First-principles data

Compound  Symmetry  System  Theory  Remark  Result
ZnO  -  Sn-for-Zn substitution, charge +1, spin 1/2, about C3v symmetry, nucleus: Zn with 4 O at 1.94 to 2.04 Å, 3.32 Å from the atom with the most spin, mean of 6 alike  DD-PBE0 on HSE06 geometries  probably depends on the cell's size; the isotropic part lacks core polarization  ⁶⁷Zn isotropic hyperfine interaction A_iso 18.7 MHz; axial hyperfine parameter b(⁶⁷Zn) (where A∥ = a + 2b) 0.26 MHz
Ta5N6  P63/mcm, #193  diffusion of interstitial Al  RPBE on r2SCAN geometries  not checked against measurements; a lower path may be missing  migration barrier within the (001) plane 3.37 eV; upper bound on the migration barrier for three-dimensional diffusion 8.64 eV; formation energy of the highest transition state for Al migration, referenced to bulk Al 4.52 eV